Computed values

Q: What does HSE06+SOC give for InAs/AlxGa1−xSb (x = 0.375) on InAs(001)?
A: The conduction band offset (Al0.375Ga0.625Sb relative to InAs) is 1.22 eV, the valence band offset (InAs relative to Al0.375Ga0.625Sb) is -0.458 eV, the computed band gap Eg of InAs is 0.300 eV and the computed band gap Eg of Al0.375Ga0.625Sb is 1.06 eV.

Q: What does r2SCAN+rVV10 give for the PbSe (110)/NbO2 (100) interface?
A: The work of separation is 0.666 J/m², the shortest interfacial contact distance is 2.40 angstrom and the interface dipole potential is -0.113 eV.